Calculated properties

Compound & System & Method & Remark & Result \\
\hline
bare monoclinic HfO2(001) & etch step SF4(g) → F (on 1 Hf) + F (on 2 Hf) + SF2 (on 1 O) (SF4 breaking its S-F bond), 1.06 nm² cell & HSE06-D3(BJ)//r2SCAN+rVV10 & not checked against measurements; the surface is metastable, as it has a lower form & reaction energy (from the separated reactants to the product) -4.93 eV \\
elementary step AlHCl* + * → AlCl* + H* on Ir(111) & - & rev-vdW-DF2 & this method puts whole depositions too far uphill; a bond is so stretched that an adsorbate may be little more than its pieces & reaction energy (each species adsorbed separately) 0.08 eV \\
hydrogenated amorphous silicon carbide (SiC:H) with 42% H (modelled as Si40C44H60) & reaction Si-C + H2O → Si-OH + H-C of one molecule with one Si-C bond, at one 1.91 Å bond picked for a low product, with the attacked Si bonded to 1 H and 3 C, and the leaving C to 1 H and 3 Si at angles of 101°, 103° and 131° to the bond & rev-vdW-DF2 on r2SCAN+rVV10 geometries & the same calculation in r2SCAN+rVV10 missed its lab check on reaction energies; the glass is a bond-switching model & reaction energy (from the free gas and the empty glass, negative if favourable) -1.47 eV \\
methyl-terminated amorphous SiO2 with residual OH (2.8 Si-CH3 and 1.4 OH per nm²), a model of SiOCH & reaction [C2H3O2]* + Ru(tmm)(CO)3 → [C2H3O2]Ru(tmm)(CO)2* + CO (Ru(tmm)(CO)3 = tricarbonyl(trimethylenemethane)ruthenium) at a full inhibitor layer of acetic acid (bound by AcOH + OH* → C2H3O2* + H2O; 0.7 per nm²), 1.45 nm² of surface per supercell & HSE06-D3(BJ)//r2SCAN+rVV10 & not checked against measurements; one patch of a glass that a learned potential made; the slab may have a lower form & reaction energy (from the separated reactants to the adsorbed products) 1.05 eV; reaction energy (from the separated reactants to the separated products) 1.25 eV \\
the reaction MoCp(NH)* → Mo(Cp)* + NH* on Mo/N-terminated β-Mo2N(001) & - & RPBE//rev-vdW-DF2 & this method puts whole depositions too far uphill & reaction energy (each species adsorbed separately) 0.47 eV \\
the reaction CH3CH2OH* → CH2CH2OH* + H* on Mo(110) precovered with 10.7 F per nm² & 1.12 nm² cell & RPBE//rev-vdW-DF2 & not checked against measurements; the layer has a lower arrangement that the search missed & reaction energy (each species adsorbed separately) 0.21 eV \\
surface dissociation step CH3F* + * → CH3* + F* on N/Ti-terminated TiN(100) & - & rev-vdW-DF2 & not checked against measurements & reaction energy (each species adsorbed separately) -1.72 eV \\
dissociation of adsorbed CH3CH2C into adsorbed CH3CHC and H on Ni/Si-terminated NiSi(010) (b < a < c setting) & - & optB88-vdW//rev-vdW-DF2 & not checked against measurements & reaction energy (each species adsorbed separately) -0.18 eV \\
reaction Ru(cymene)(chd)* → Ru(cyclo[CH2CHCHCHCHCH])(cymene)* + H* on Ru(10-15) & chd: 1,3-cyclohexadiene, cymene: p-cymene & RPBE//rev-vdW-DF2 & this method puts whole depositions too far uphill & reaction energy (each species adsorbed separately) -0.55 eV \\
the reaction CH3CH2CH2* → CH3CH2CH* + H* on Si-terminated HfSi(210) (axes b < c < a) & - & RPBE//rev-vdW-DF2 & not checked against measurements & reaction energy (each species adsorbed separately) -0.10 eV \\
decomposition of surface-bound W(CH3)2 to surface-bound W(CH3) and CH3 on silicon-terminated tetragonal WSi2(112) & - & optB88-vdW//rev-vdW-DF2 & this method puts whole depositions too far uphill & reaction energy (each species adsorbed separately) -0.64 eV \\
surface reaction CH3NH2* → CH2NH2* + H* on the Si-terminated PtSi(011) surface (axes b < a < c) & - & RPBE//rev-vdW-DF2 & not checked against measurements & reaction energy (each species adsorbed separately) -0.01 eV \\
CH3N(C)CH2CNC(ads) → CH3N(C)CH2C(ads) + CN(ads) on Ni(111) & - & rev-vdW-DF2 & not checked against measurements & reaction energy (each species adsorbed separately) -0.39 eV \\
Si(001) 2×1 surface without co-adsorbates & reaction BH* → B* + H* (decomposition of an adsorbed fragment; the group's H moves to a surface Si atom that is bonded to its site) bridging neighbouring atoms of two dimers in one row (Si and Si), slab model with a 2.36 nm² lateral cell & RPBE//r2SCAN+rVV10 & not checked against measurements; a state with two lone dangling bonds may have a lower, spin-polarized form; its electronic state is in doubt; the surface rearranged as it relaxed & reaction energy 0.50 eV \\
amorphous WO3 with 4.1 × 10¹⁴ OH/cm² (model of W native oxide) & reaction O-H* + HfCp2Me2 → O-Hf(C5H5)2Me* + CH4 (HfCp2Me2 = bis(cyclopentadienyl)dimethylhafnium), 1.46 nm² of surface per supercell & HSE06-D3(BJ)//r2SCAN+rVV10 & not checked against measurements; one patch of a glass that a learned potential made & reaction energy (from the separated reactants to the adsorbed products) -3.34 eV; reaction energy (from the separated reactants to the separated products) -3.06 eV; desorption energy of the gaseous product 0.28 eV \\
clean (0001) surface of cobalt & reaction HfCl4 → HfCl3* + Cl* at a full inhibitor layer of (dimethylamino)trimethylsilane (bound by SiMe3(NMe2) → SiC5H14N* + ½ H2; 2.0 per nm²), less one molecule per cell,, 1.47 nm² of surface per supercell & r2SCAN+rVV10 & not checked against measurements & reaction energy (from the separated reactants to the adsorbed products) -2.40 eV \\
SiFN(CH3)2* → N(CH3)2* + SiF* reaction on nickel-terminated δ-Ni2Si(100) (axes b < a < c) & - & r2SCAN+rVV10//rev-vdW-DF2 & not checked against measurements & reaction energy (each species adsorbed separately) 0.69 eV \\
surface reaction SiI2CH2CHCH2(a) → CH2CHCH2(a) + SiI2(a) over Si-terminated IrSi(011) (axes b < a < c) & - & rev-vdW-DF2 & not checked against measurements & reaction energy (each species adsorbed separately) -0.38 eV \\
ZrO2(-111) (monoclinic phase, bare surface) & ligand transfer O* + CCl4 → O-CCl3* + Cl*, which hands Cl to a top Zr atom (originally bonded to 6 O), periodic surface cell, 1.33 nm² in area & HSE06-D3(BJ)//r2SCAN+rVV10 & not checked against measurements; the ligand ends on another atom & reaction energy (from the separated reactants to the product) -3.38 eV \\
BO* → B* + O* on Co/Si-terminated CoSi(100) & - & RPBE//rev-vdW-DF2 & not checked against measurements & reaction energy (each species adsorbed separately) 1.56 eV \\
the reaction AlClI3* → AlClI2* + I* on Al/Ir-terminated IrAl(110) & - & rev-vdW-DF2 & this method puts whole depositions too far uphill; a bond is so stretched that an adsorbate may be little more than its pieces & reaction energy (each species adsorbed separately) -0.56 eV \\
Al(111) with 3.6×10¹⁴ cm⁻² I adsorbed on the terrace & etch step *AlI + *I → AlI2(g) (the Al is an adatom, and takes I from the terrace), periodic surface cell, 1.10 nm² in area & rev-vdW-DF2//r2SCAN+rVV10 & not checked against measurements; another form of the site takes a further ligand with no barrier; other bonds change too & reaction energy (to the adsorbed products, before desorption) -0.26 eV \\
surface dissociation step CH3OH* + * → CH2OH* + H* on Al/Co-terminated CoAl(110) & - & RPBE//rev-vdW-DF2 & not checked against measurements & reaction energy (each species adsorbed separately) -0.09 eV \\
amorphous Si3N4 film surface with NH2 and NH site densities of 4.3 and 4.3 nm⁻², respectively & reaction imidazole → N2C3H3* + H* (by N-H scission, opening one of the surface's Si-N bonds), 1.16 nm² of surface per supercell & HSE06-D3(BJ)//r2SCAN+rVV10 & not checked against measurements; its edge-sharing tetrahedra may be unusually reactive; one patch of a glass that a learned potential made; the slab has a lower form & reaction energy (from the separated reactants to the adsorbed products, with the surface annealed) -0.77 eV \\
Ge(100)-(2×1), with one Br on each dimer atom & etch step (*Ge)GeBr3 → *GeBr + GeBr2(g) (GeBr2 leaving; once the site has reacted with 2 Br2), 1.28 nm² cell & rev-vdW-DF2//r2SCAN+rVV10 & not checked against measurements; includes the strain of a crowded layer; may include the relief of strain in an etched pit; other bonds change too & reaction energy (to the adsorbed products, before desorption) -0.74 eV \\
OH-terminated amorphous Al2O3 (7.2 OH nm⁻²) & reaction OH* + AcOH → OAc* + H2O (AcOH = acetic acid), 1.11 nm² of surface per supercell & HSE06-D3(BJ)//r2SCAN+rVV10 & not checked against measurements; one patch of a glass that a learned potential made; the slab has a lower form & reaction energy (from the separated reactants to the adsorbed products) -0.94 eV \\
CHCCH(ads) → CHC(ads) + CH(ads) on Cu(111) & - & RPBE//rev-vdW-DF2 & not checked against measurements & reaction energy (each species adsorbed separately) 1.11 eV \\
a-MgSiO3 & reaction Mg-O + HF → Mg-F + H-O of one molecule with one Mg-O bond, one 1.86 Å bond chosen for a low-energy saddle point, first coordination shell 5 O around the attacked Mg and 1 Si + 1 Mg around the leaving O, whose bond angle is 148° & rev-vdW-DF2 on r2SCAN+rVV10 geometries & the same calculation in r2SCAN+rVV10 missed its lab check on reaction energies; a learned potential made the glass; the search is unsure in glasses with a metal; the molecule falls apart with no barrier; the attacked bond doesn't fully break & reaction energy (from the free gas and the empty glass, negative if favourable) -0.72 eV \\
clean (110) surface of tungsten & reaction [C4H9O3P]H* + MoO2Cl2 → [C4H9O3P]MoOCl2(OH)* at a full inhibitor layer of butylphosphonic acid (bound by BuPO3H2 → PC4H10O3* + ½ H2; 5.4 per nm²), less one molecule per cell,, 1.48 nm² of surface per supercell & r2SCAN+rVV10 & not checked against measurements; other bonds change too; the reference layer relaxed to a lower form & reaction energy (from the separated reactants to the adsorbed products) -3.22 eV \\
fragmentation of adsorbed SiH2OH into SiH2 and OH adspecies on Si-terminated Mo3Si(110) & - & RPBE//rev-vdW-DF2 & not checked against measurements & reaction energy (each species adsorbed separately) 0.12 eV \\
decomposition of the PH adsorbate to H and P adatoms on silicon-terminated tetragonal MoSi2(112) & - & RPBE//rev-vdW-DF2 & not checked against measurements; the surface itself rearranges & reaction energy (each species adsorbed separately) -0.82 eV \\
RuHF4(a) → RuF4(a) + H(a) on the Al-terminated (100) face of RuAl & - & r2SCAN+rVV10//rev-vdW-DF2 & this method puts whole depositions too far uphill & reaction energy (each species adsorbed separately) -0.15 eV \\